PBEsol gives the (010) LiInF4 surface [Pbcn] (17.6 Å film) an electron affinity of 6.1 eV.

PBE predicts that the (010) HfZrO4 surface [Cmmm] (13.8 Å film) has an electron affinity of 3.9 eV.

PBE0@PBE gives the (100) InAl2P2As surface [Imm2] (4.0 Å film) an electron affinity of 3.1 eV.

PBEsol predicts that a 2D sheet of SnBiSbTe4 has an electron affinity of 4.3 eV.